First-principles data

| Compound | Space group | System | Theory | Remark | Result | lab value |
|---|---|---|---|---|---|---|
| wurtzite manganese(II) telluride | - | - | WC | not the ground state | N(E) within ~0.2 eV of E_F 0.575 states/eV per atom; mean carrier speed at the Fermi energy 1.395 10⁵ m/s; spin polarization near the Fermi level -70.77 %; highest spin moment of any atom 4.294 Bohr magnetons | MnTe (NiAs type, P63/mmc): ordered moment 5 μB (for Mn) |
| YTiBr6 | Fm-3m | - | SevenNet-l3i5 (machine-learned potential) | without LO-TO splitting | ω_max(Γ) 213 cm-1 | - |
| Al3Cu4 | I4/mmm | +0.5% uniaxial strain along [001] | r2SCAN | - | mean atomic volume 12.8 Å³/atom | - |
| Pt2AuTe6 | P-31m | - | OFR2 | - | enthalpy of formation -0.31 eV per atom | - |
| BaSc2Te4O12 | P-1 | uniaxial strain ∥ [100]: -3.6% | PBEsol | - | strong-absorption onset (α = 10 μm⁻¹) 3.738 eV; R at 589 nm 14.73 %; 589 nm refractive index 2.245; imaginary part of the refractive index at 589 nm 0.000; 193 nm refractive index 1.970; imaginary part of the refractive index at 193 nm 1.389 | - |
| normal spinel Mg2SnO4 | Fd-3m | - | r2SCAN | - | computed E_gap 2.70 eV | - |
| Ti3Co2Au3 | P-62m | - | MACE-MPA-0 (machine-learned potential) | - | C44 48.30 GPa; ν (Hill average) 0.343; polycrystalline longitudinal sound velocity 4.408 km/s; polycrystalline transverse sound velocity 2.156 km/s; elastic-constant Debye temperature T_D 290.8 K | - |
| YGeTaO6 | P312 | - | PBEsol | without LO-TO splitting | ω_max(Γ) 750 cm-1 | - |